Calculated properties

| Compound | Case | Method | Remark | Adsorption energy, negative when adsorption is favourable [eV] |
|---|---|---|---|---|
| WF6-adsorbed α-cristobalite SiO2 (101) surface, 4.9 single silanol groups/nm² | molecular adsorption, coverage 0.61 nm⁻² | RPA@PBEsol//r2SCAN+rVV10 | not checked against measurements | -0.26 |